## AlB3N3Sb [Imm2]
HSE06@PBE results
theoretical lowest direct bandgap: 2.517 eV

## WSiO4 [P-421m]
HSE06@PBE results
theoretical lowest direct bandgap: 1.162 eV